Computed values

Within DD-r²SCANH with spin-orbit coupling, cubic ordered Rb0.75K1.25O (P-43m) is found to have an offset of the lowest direct gap above the band gap computed with DD-r²SCANH of 0.00 eV.
Within DD-r²SCANH, diaspore (AlO(OH)) (Pnma) is found to have an offset of the lowest direct gap above the band gap computed with DD-r²SCANH of 0.00 eV.
orthorhombic potassium sodium gold oxide (KNa2AuO2) (Pnnm) was studied in DD-r²SCANH with spin-orbit coupling, where its offset of the lowest direct gap above the band gap computed with DD-r²SCANH equals 0.03 eV.
LiCl·H2O (Cmcm) was studied in DD-r²SCANH, where its offset of the lowest direct gap above the band gap computed with DD-r²SCANH equals 0.02 eV.
Within DD-r²SCANH with spin-orbit coupling, hexagonal potassium selenide (K2Se2) (P-62m) is found to have an offset of the lowest direct gap above the band gap computed with DD-r²SCANH of 0.56 eV.
Within DD-r²SCANH with spin-orbit coupling, KNaCd3O4 (Cm) is found to have an offset of the lowest direct gap above the band gap computed with DD-r²SCANH of 0.00 eV.
Within DD-r²SCANH, LiScS2 (R-3m) is found to have an offset of the lowest direct gap above the band gap computed with DD-r²SCANH of 1.06 eV.
Within DD-r²SCANH, hexagonal LiSO3F (P6_3) is found to have an offset of the lowest direct gap above the band gap computed with DD-r²SCANH of 0.03 eV.